MgCuGaSn3As6 (P-42m), (001) surface by r2SCAN -> molecular H2O adsorption energy (DFT, r2SCAN) -0.47 eV
triclinic Be8Sn5Se10Cl16 (P-1) by DD-r2SCANH with spin-orbit coupling -> calculated band-gap energy 2.19 eV
WO2 (Pna21), (100) surface by r2SCAN+U -> surface energy γ 1.93 J/m²
triclinic Ba5SrPb2Ti3SnO18 (P1) by r2SCAN -> modulus of rigidity 53 GPa, E-modulus 139 GPa
tetragonal YPd2In (I4/mmm) by r2SCAN -> ΔHf -0.83 eV per atom
triclinic K2PbOTe (P-1), nitrogen incorporated on the oxygen sublattice by the study of a defect (r2SCAN, against HSE06's band edges) -> defect formation energy at mid-gap under the most favorable growth conditions 3.05 eV
Tl2Zn5Te6 (P-4m2) by r2SCAN+rVV10 -> ρ_calc 6.53 g/cm3, energy above the convex hull of competing phases 33 meV/atom, atomization energy per atom 2.62 eV per atom
TlSr2TaO6 (P21/c) by r2SCAN -> atomic volume 14.0 Å³ per atom
orthorhombic Hf4C3O (Cmmm) by r2SCAN -> atomic volume 12.3 Å³ per atom
orthorhombic Sc2MoN4 (Pnma) by r2SCAN -> net magnetic moment μ 0.00 μ_B/atom
monoclinic BiTa3O9 (P21/m) by r2SCANh -> calculated Eg^dir 4.16 eV, ρ_calc 8.93 g/cm3, energy above the convex hull of competing phases 15 meV/atom
triclinic ordered SrSn0.25Si0.75N2 (P1) by r2SCAN -> compression modulus 91 GPa
cubic Ag3TaTe4 (P-43m), hydrogen in an interstitial position by the study of a defect in HSE06 (with r2SCAN+rVV10's lattice and size correction) -> donor level below the CBM (HSE06) 1.37 eV, HSE06 acceptor ionisation energy of the defect, measured from the top of the valence band 0.68 eV, distance of the deepest charge transition level from the closer band edge, calculated with HSE06 0.68 eV, formation energy of interstitial H⁺ at the valence band maximum (HSE06, relative to H2 gas) 1.57 eV
rhombohedral molybdic oxide (R-3) by r2SCAN+U -> ρ_calc 4.43 g/cm3; vs measured: MoO3 (Pnma): density 4.69 g/cm³ (298 K)
monoclinic Hf4Te23 (C2/m) by r2SCAN+D4 -> ΔHf -0.41 eV per atom
PdAl2 (Im-3m) by r2SCAN -> atomic volume 16.2 Å³ per atom